Simulation summary

formula	space group	case	theory	remark	initial-state Mo 3d core-level shift (CLS) in binding energy vs. pristine bulk, mean over 3 atoms 1.9 Å from the defect centre [eV]	initial-state S 2p core-level shift (CLS) in binding energy vs. pristine bulk, mean over 6 atoms 3.3 Å from the defect centre [eV]	initial-state S 2p core-level shift (CLS) in binding energy vs. pristine bulk, mean over 6 atoms 3.7 Å from the defect centre [eV]
2H-MoS2	P63/mmc	C on S's site next to a vacancy of S, 2H polytype, at the measured lattice, charge 0	DFT (r2SCAN)	such values missed their lab check, which had only other elements	-0.13	0.00	0.05